{"compound": "monoclinic hafnia", "space_group": "P2₁/c, no. 14", "system": "Hf-site Si (Si_Hf), total magnetic moment 0 μB for q = 0 and 1 μB for q = -1, metastable configuration at q = 0", "method": "DD-r2SCAN", "remark": "such values missed their lab check", "lattice relaxation energy in charge state 0, starting from the relaxed structure of charge state -1 [eV]": 2.15}
{"compound": "beta-silicon nitride", "system": "Si-site As (As_Si), total magnetization (μB): 0 for q = +1, 1 for q = 0", "method": "HISS", "remark": "one charge is never the lowest (negative U); such values missed their lab check", "lattice relaxation energy in charge state +1, starting from the relaxed structure of charge state 0 [eV]": 1.77, "mean number of phonons emitted (Huang–Rhys factor) on relaxing in charge state +1 from the charge 0 geometry": 29, "effective vibrational quantum ħΩ at charge +1 along the generalized coordinate Q between charge states +1 and 0 [meV]": 58, "lattice relaxation energy in charge state 0, starting from the relaxed structure of charge state +1 [eV]": 1.57, "mean number of phonons emitted (Huang–Rhys factor) on relaxing in charge state 0 from the charge +1 geometry": 27, "effective vibrational quantum ħΩ at charge 0 along the generalized coordinate Q between charge states +1 and 0 [meV]": 54}